Calculated properties

According to DFT-r2SCAN, WC-type ruthenium monoboride has a volume of 10.1 Å³/atom.

According to HLE17, aluminium diboride (AlB2) (P6/mmm) has a density of states within about 0.4 eV of the Fermi level of 0.125 states/eV per atom.

At the DFT-PBEsol level, K2ScInO4 (P-6m2) (2 + 2 superlattice) shows a volume of 14.0 Å³/atom.

According to DFT-r2SCAN, Ta2VFe (P4/mmm) (remark: doubtful) has a density of states within about 0.4 eV of the Fermi level of 0.773 states/eV per atom, a spin polarisation near the Fermi level of 14.07 % and a largest spin moment on one atom of 1.447 μB.

At the DFT-HSE06 level, Ca6Mg2CN (P4/mmm) (1 + 1 superlattice) shows a volume of 26.4 Å³/atom.

According to DFT-PBEsol, TiZnGa (P63/mmc) has a bulk modulus of 125 GPa.

According to PET-MAD-S 1.6 (machine-learned potential), ScNbN2 (R3m) has a shear modulus (Hill average) of 181.7 GPa, a Young's modulus (Hill average) of 436.5 GPa, an elastic constant C11 of 490.3 GPa, an elastic constant C12 of 117.1 GPa, an elastic constant C13 of 106.5 GPa and an elastic constant C33 of 551.8 GPa.

According to DFT-r2SCAN, Cs2AuCuSe2 (C2/m) (remark: doubtful) has a hole mass (harmonic mean over directions) of 0.462 m_e.

According to DFT-PBEsol, V4W2MnFe (Pmm2) has a density of 11.01 g/cm³, a mean distance to the nearest neighbour of 2.483 Å, a lattice constant a of 2.959 Å, a lattice constant b of 4.188 Å, a lattice constant c of 8.305 Å and a mean distance from W to its 14 nearest neighbours of 2.760 Å.

According to DFT-r2SCAN, Cd2ScN (R-3m) has a density of 6.356 g/cm³, a mean distance to the nearest neighbour of 2.531 Å, a lattice constant a of 3.471 Å, a lattice constant c of 21.31 Å and a mean distance from Cd to its 3 nearest neighbours of 2.351 Å.

According to DFT-HSE06, ZrCoGe (Pnma) has a density of states within about 0.4 eV of the Fermi level of 0.457 states/eV per atom.

According to PET-OMat-S (machine-learned potential), Ta3FeNi (Cmme) (2 + 2 superlattice) has a volume of 15.4 Å³/atom.

According to DFT-HSE06, Ga4Se4TeS (Imm2) (1 + 1 superlattice) has an onset of strong absorption (10 per μm) of 3.592 eV, a reflectance at 589 nm of 18.38 %, a refractive index at 589 nm of 2.501, an extinction coefficient at 589 nm of 0.000, a refractive index at 193 nm of 2.486 and an extinction coefficient at 193 nm of 1.757.

At the DFT-PBEsol level, AgInSeS (P3m1) (3 + 3 superlattice) shows a shear modulus (Hill average) of 17.63 GPa, a Young's modulus (Hill average) of 49.19 GPa, a Poisson's ratio (Hill average) of 0.395, a longitudinal speed of sound in a polycrystal of 3.866 km/s, a transverse speed of sound in a polycrystal of 1.611 km/s and an elastic Debye temperature of 198.6 K.

According to evGW@r2SCAN, B1 lead monoselenide has a calculated band gap of 0.81 eV. Measurements on PbSe (Fm-3m) find a band gap of 0.27 eV (approximate).

At the DFT-HSE06 level, CoPt2NiAl4 (Pmmm) shows a calculated band gap of 0.00 eV.